{"compound": "Tb2Au2Sn", "space_group": "P4/mbm", "method": "r2SCAN", "elastic constant (C11) [GPa]": 132, "elastic constant (C12) [GPa]": 77.2, "elastic constant (C13) [GPa]": 70.3, "elastic constant (C33) [GPa]": 128, "elastic constant (C44) [GPa]": 45.7, "elastic constant (C66) [GPa]": 42.7}
{"compound": "Zr3PdPt2Zn2In", "space_group": "Amm2, no. 38", "method": "r2SCAN", "elastic constant (C44) [GPa]": 50.3, "elastic constant (C55) [GPa]": 69.0, "elastic constant (C66) [GPa]": 77.6}
{"compound": "IrPd3Ga4", "space_group": "R3, no. 146", "method": "r2SCAN", "elastic constant (C15) [GPa]": -0.2}
{"compound": "BaCrS2", "space_group": "P4/nmm, no. 129", "method": "r2SCAN", "elastic constant (C11) [GPa]": 99.4, "elastic constant (C12) [GPa]": 61.3, "elastic constant (C13) [GPa]": 20.5, "elastic constant (C33) [GPa]": 104, "elastic constant (C44) [GPa]": 17.2, "elastic constant (C66) [GPa]": 47.7}
{"compound": "CoAuF6", "space_group": "P-1, no. 2", "method": "r²SCAN+U+rVV10", "elastic constant (C45) [GPa]": -0.3, "elastic constant (C46) [GPa]": -8.2, "elastic constant (C56) [GPa]": -14.6}
{"compound": "Y3BiO7", "space_group": "P-1, no. 2", "method": "r2SCAN", "elastic constant (C11) [GPa]": 265, "elastic constant (C12) [GPa]": 106, "elastic constant (C13) [GPa]": 101, "elastic constant (C22) [GPa]": 249, "elastic constant (C23) [GPa]": 95.6, "elastic constant (C33) [GPa]": 246}
{"compound": "Zr2ON2", "space_group": "P1, no. 1", "method": "r2SCAN", "elastic constant (C44) [GPa]": 101, "elastic constant (C55) [GPa]": 96.5, "elastic constant (C66) [GPa]": 96.3, "elastic constant (C14) [GPa]": 0.4, "elastic constant (C15) [GPa]": 0.3, "elastic constant (C16) [GPa]": 2.2}
{"compound": "orthorhombic perovskite calcium ruthenium trioxide", "method": "r2SCAN", "elastic constant (C11) [GPa]": 302, "elastic constant (C12) [GPa]": 121, "elastic constant (C13) [GPa]": 179, "elastic constant (C22) [GPa]": 350, "elastic constant (C23) [GPa]": 112, "elastic constant (C33) [GPa]": 269}
{"compound": "ScNi4Al3", "space_group": "R-3m, no. 166", "method": "r2SCAN", "elastic constant (C11) [GPa]": 272, "elastic constant (C12) [GPa]": 109, "elastic constant (C13) [GPa]": 99.1, "elastic constant (C33) [GPa]": 231, "elastic constant (C44) [GPa]": 65.8, "elastic constant (C14) [GPa]": -30.4}
{"compound": "MnPt5", "space_group": "Cmmm, no. 65", "method": "r2SCAN", "elastic constant (C11) [GPa]": 315, "elastic constant (C12) [GPa]": 197, "elastic constant (C13) [GPa]": 214, "elastic constant (C22) [GPa]": 314, "elastic constant (C23) [GPa]": 191, "elastic constant (C33) [GPa]": 323}
{"compound": "Fe4OF6", "space_group": "C2/c, no. 15", "method": "r²SCAN+U", "elastic constant (C46) [GPa]": 7.5}
{"compound": "Ba2Zn3AlGe4", "space_group": "P-4m2, no. 115", "method": "r2SCAN", "elastic constant (C11) [GPa]": 99.6, "elastic constant (C12) [GPa]": 49.5, "elastic constant (C13) [GPa]": 35.4, "elastic constant (C33) [GPa]": 108, "elastic constant (C44) [GPa]": 55.6, "elastic constant (C66) [GPa]": 40.5}
{"compound": "BaLa2RuO7", "space_group": "P21/c, no. 14", "method": "r2SCAN", "elastic constant (C46) [GPa]": -1.8}
{"compound": "MgMn3Se4", "space_group": "Pmn21, no. 31", "method": "r²SCAN+rVV10", "elastic constant (C44) [GPa]": 12.6, "elastic constant (C55) [GPa]": 12.7, "elastic constant (C66) [GPa]": 13.8}
{"compound": "Zr2Fe3Ru", "space_group": "P63/mmc, no. 194", "method": "r2SCAN", "elastic constant (C11) [GPa]": 243, "elastic constant (C12) [GPa]": 115, "elastic constant (C13) [GPa]": 96.8, "elastic constant (C33) [GPa]": 286, "elastic constant (C44) [GPa]": 68.1}
{"compound": "Pd2Zn4GaAl", "space_group": "P-6m2", "method": "r2SCAN", "elastic constant (C11) [GPa]": 203, "elastic constant (C12) [GPa]": 102, "elastic constant (C13) [GPa]": 67.7, "elastic constant (C33) [GPa]": 194, "elastic constant (C44) [GPa]": 35.9}
{"compound": "NbAu2", "space_group": "I4/mmm, no. 139", "method": "r2SCAN", "elastic constant (C11) [GPa]": 219, "elastic constant (C12) [GPa]": 144, "elastic constant (C13) [GPa]": 148, "elastic constant (C33) [GPa]": 229, "elastic constant (C44) [GPa]": 68.2, "elastic constant (C66) [GPa]": 40.7}
{"compound": "BaSnSiS4", "space_group": "P21/m, no. 11", "method": "r²SCAN+rVV10", "remark": "elastically unstable", "elastic constant (C44) [GPa]": 15.1, "elastic constant (C55) [GPa]": 13.6, "elastic constant (C66) [GPa]": 2.9, "elastic constant (C15) [GPa]": -12.2, "elastic constant (C25) [GPa]": -0.3, "elastic constant (C35) [GPa]": 14.2}
{"compound": "NH4Li(NH3)4PNH2S3·NH3", "space_group": "P-1, no. 2", "method": "r²SCAN+rVV10", "elastic constant (C44) [GPa]": 10.1, "elastic constant (C55) [GPa]": 7.0, "elastic constant (C66) [GPa]": 5.5, "elastic constant (C14) [GPa]": 2.1, "elastic constant (C15) [GPa]": 0.3, "elastic constant (C16) [GPa]": -1.2}
{"compound": "Y2AuGa8", "space_group": "P4/mmm, no. 123", "method": "r2SCAN", "elastic constant (C11) [GPa]": 133, "elastic constant (C12) [GPa]": 35.4, "elastic constant (C13) [GPa]": 57.6, "elastic constant (C33) [GPa]": 127, "elastic constant (C44) [GPa]": 27.3, "elastic constant (C66) [GPa]": 30.4}
{"compound": "TiTaB3", "space_group": "Cmcm, no. 63", "method": "r2SCAN", "elastic constant (C44) [GPa]": 255, "elastic constant (C55) [GPa]": 268, "elastic constant (C66) [GPa]": 259}
{"compound": "SrAg4In", "space_group": "F-43m, no. 216", "method": "r2SCAN", "elastic constant (C11) [GPa]": 92.1, "elastic constant (C12) [GPa]": 56.6, "elastic constant (C44) [GPa]": 29.3}
{"compound": "Cu2TeSe3", "space_group": "Cc, no. 9", "method": "r2SCAN", "elastic constant (C46) [GPa]": -8.1}
{"compound": "BaMgAuGa2", "space_group": "Imm2, no. 44", "method": "r2SCAN", "elastic constant (C11) [GPa]": 94.7, "elastic constant (C12) [GPa]": 24.2, "elastic constant (C13) [GPa]": 44.5, "elastic constant (C22) [GPa]": 101, "elastic constant (C23) [GPa]": 39.1, "elastic constant (C33) [GPa]": 81.1}